Calculated properties

According to hybrid DFT (HSE06), a N interstitial in wurtzite zinc monoxide (charge 0, spin 1/2, about Cs symmetry, nucleus: Zn with 1 N at 1.93 Å and 3 O at 1.96 to 1.97 Å, 1.93 Å from the atom with the most spin) has a quadrupole coupling constant of ⁶⁷Zn of -11.5 MHz, a nuclear quadrupole coupling asymmetry η of 0.66, a net spin within the atom's Voronoi cell of 0.004 electrons, a PAW-sphere s spin population of the atom of -0.006 electrons, a PAW-sphere p spin population of the atom of -0.005 electrons and an atomic d spin population ρ$_{d}$ (PAW sphere) of 0.011 electrons.